rev-vdW-DF2 run on solid In2(CH2SiMe3)4(dmae)2 (CH2SiMe3 has SMILES C[Si](C)(C)[CH2-]), C2/c phase, molecular solid, 2 formula units in each primitive cell finished: mean In-O bond length = 2.228 Å, mean In-C bond length = 2.191 Å, mean In-N bond length = 2.583 Å, shortest intermolecular H-H contact = 2.12 Å, shortest intermolecular C-H contact = 2.80 Å, shortest intermolecular C-C contact = 3.75 Å